Q: What does optPBE-vdW give for the (101) face of Sr5AgZn4 (P4/mmm, no. 123) (14.9-Å-thick slab) (remark: doubtful: it includes the strain energy of another functional's geometry)?
A: The surface energy is 0.76 J/m².

Q: What does DFT-HSE06 give for a P substitutional on O (PO) (site 2 of 2) in Sc3AlO6 (R-3, no. 148) (substituted fraction x = 1/24)?
A: The theoretical widest gap near the Fermi level is 2.229 eV, the theoretical gap between filled and empty levels is 1.617 eV, the net spin moment of the cell is 1 μB and the largest spin moment on one atom is 0.456 μB.

Task: estimate the DFT-PBEsol result for neutral interstitial N (N_i) in Ti3WMo2B4 (Amm2, no. 38) (30-atom simulation cell).
Answer: density of states within about 0.4 eV of the Fermi level 0.335 states/eV per atom

Task: estimate the DFT-r2SCAN result for the (11-20) surface of InGa2BAs4 (R3m) (5.9 Å film).
Answer: ionization energy 4.78 eV

Task: estimate the DFT-r2SCAN result for the (110) face of V4WIr5 (P4/mmm, no. 123) (7.7-Å-thick slab).
Answer: mean distance to the nearest neighbour 2.577 Å, distance between the film's outermost nuclei 5.750 Å and shortest distance between two atoms 2.544 Å

Task: estimate the DFT-r2SCAN result for the (110) face of Fe2Ir3Zn (P4/mmm, no. 123) (3.8-Å-thick slab).
Answer: density of states within about 0.2 eV of the Fermi level 1.200 states/eV per atom, spin polarisation near the Fermi level -32.83 % and largest spin moment on one atom 3.122 μB

Task: estimate the r²SCAN+D3(BJ) result for BiSb3Se4Cl4 (Cm, no. 8).
Answer: formation energy -0.65 eV per atom

Q: What does DFT-PBEsol give for ZrTaNb6 (Amm2, no. 38)?
A: The density of states within about 0.4 eV of the Fermi level is 1.436 states/eV per atom.

Task: estimate the vdW-DF3-opt2 result for a Pb substitutional on Ag (PbAg) in KNa2Ag3P2 (R-3m, no. 166) (substituted fraction x = 1/12).
Answer: theoretical gap between filled and empty levels 0.000 eV

Task: estimate the vdW-DF2 result for a (010) film of Ru2Si (about 8 Å thick).
Answer: work function 5.06 eV

Task: estimate the SCAN+rVV10 result for Ir7SbSi10 (Cm, no. 8) (near pair) (remark: doubtful: it includes the strain energy of another functional's geometry).
Answer: interaction energy of the pair (negative for attraction) -0.266 eV

Task: estimate the r²SCAN+SOC result for the (100) face of ScHfTi2Sb2 (I4mm, no. 107) (3.9-Å-thick slab) (remark: doubtful: it includes the strain energy of another functional's geometry).
Answer: surface energy 1.63 J/m²

Q: What does DFT-PBEsol give for a neutral Mg vacancy in Mg2Cd3ZnTe6 (P-4m2) (24-atom cell, from the pure elements) (remark: doubtful)?
A: The formation energy is 3.63 eV.

Task: estimate the DFT-r2SCAN result for the (100) face of MgZr3N4 (I4/mmm, no. 139) (4.5-Å-thick slab).
Answer: theoretical band gap 0.00 eV

Q: What does DFT-PBEsol give for HfAuN (Pmmn, no. 59)?
A: The lowest optical phonon at the zone centre (negative if imaginary) is 52.14 cm⁻¹.

Task: estimate the PET-OMat-S (machine-learned potential) result for La2AuGe (Fm-3m).
Answer: longitudinal speed of sound in a polycrystal 3.151 km/s, transverse speed of sound in a polycrystal 1.453 km/s and elastic Debye temperature 162.4 K

Q: What does r²SCAN+rVV10 give for an I substitutional on S (IS) (4-fold site) in BaCo2S3 (Cmcm, no. 63) (substituted fraction x = 1/12)?
A: The density of states within about 0.4 eV of the Fermi level is 0.465 states/eV per atom, the spin polarisation near the Fermi level is -15.80 %, the net spin moment of the cell is 17.06 μB and the largest spin moment on one atom is 2.061 μB.

Task: estimate the DFT-r2SCAN result for AgZn4 (I4/mmm, no. 139).
Answer: lattice constant a 2.762 Å, lattice constant c 19.39 Å, density 8.296 g/cm³, mean distance to the nearest neighbour 2.713 Å and shortest distance between two atoms 2.701 Å

Q: What does PBE0 give for Ba2ZrTiN4 (P4mm, no. 99)?
A: The theoretical widest gap near the Fermi level is 2.616 eV and the theoretical gap between filled and empty levels is 2.616 eV.

Task: estimate the rMS-RPBEl result for a neutral native Ti interstitial (Ti_i) in Mg7TiH16 (Fm-3m, no. 225) (24-atom simulation cell).
Answer: density of states within about 0.4 eV of the Fermi level 0.133 states/eV per atom, net spin moment of the cell 1.032 μB and largest spin moment on one atom 0.628 μB

Task: estimate the MS-PBEl result for an Au substitutional on Ag (AuAg) (11-fold site) in La2Ag3Cu2 (C2/m, no. 12) (substituted fraction x = 1/12) (remark: doubtful: it includes the strain energy of another functional's geometry).
Answer: substitution energy -0.80 eV

Task: estimate the DFT-r2SCAN result for Sc2ZrIn (I-4m2, no. 119).
Answer: formation energy -0.29 eV per atom

Q: What does PET-OMat-S (machine-learned potential) give for the (100) face of Pt3Pd7 (C2/m, no. 12) (6.9-Å-thick slab)?
A: The surface energy is 1.74 J/m².

Q: What does HISS give for the (010) face of HgSbTeI (Cm, no. 8) (8.5-Å-thick slab)?
A: The ionization energy is 5.70 eV.